Computed values

Compound; Space group; Case; Theory; Remark; Result; observed
chalcopyrite CuGaS2; -; (110) slab, 3.8 Å film; PBEsol+D3; doubtful: it includes the strain energy of another functional's geometry; surface energy 0.76 J/m2; -
B31 RhGe; -; (001) slab, 12.9 Å film; r²SCAN+SOC; doubtful: it includes the strain energy of another functional's geometry; surface energy 1.72 J/m2; -
SnGeSi4O12; C2; -; PBEsol; -; "hole mass (harmonic mean over directions) 3.140 m_e; energy of mixing from GeSi2O6 and SnSi2O6 in the C2 structure 2.958 meV/atom"; -
WC-type MoN; P-6m2; (11-20) surface, 12.8 Å film; WC; -; calculated band gap 0.00 eV; bulk MoN (hexagonal, ordered, P63mc): band gap = 0 eV (a metal, no gap)
Y2TaNbO8; C2; P substituting for O (site 1 of 4), 1 in 16; SevenNet-0 (machine-learned potential); -; substitution energy 6.50 eV; -
SnSi2Ge3; Imm2; (010) slab, 12.1 Å film, hydrogen-capped; PBEsol; -; calculated smallest direct gap 0.529 eV; -
FeNiB; Ima2; (010) surface, 10.0 Å film; LDA; -; "density of states within about 0.2 eV of the Fermi level 0.737 states/eV per atom; spin polarisation near the Fermi level -51.16 %; largest spin moment on one atom 2.838 μB"; -
CoNi2Si6; P-3m1; substitutional Cu on the Ni site (CuNi), 25% Cu; PBEsol; -; density of states within about 0.4 eV of the Fermi level 0.245 states/eV per atom; -
Bi4S3Te3; Cm; substitutional Cl on the S site (ClS) (site 1 of 3), 1 in 9; PBE+D3(BJ); -; "lattice constant a 7.326 Å; lattice constant b 4.259 Å; lattice constant c 19.09 Å; mean distance from the doped site to its 6 nearest neighbours 3.106 Å; change in volume per atom 0.903 %"; -
MoSTe; -; two-dimensional crystal; PBEsol; -; "lattice constant a 3.314 Å; height between the outermost atoms 3.369 Å"; -
MoB2; P6_3/mmc; substitutional C on the B site (CB) (site 2 of 3), 1 in 32; PBE; -; "lattice constant a 3.013 Å; lattice constant c 14.00 Å; mean distance from the doped site to its 3 nearest neighbours 1.698 Å; change in volume per atom -0.322 %"; -
HfZrC2; P4/mmm; (110) slab, 4.6 Å film; PBEsol; -; work function 3.11 eV; -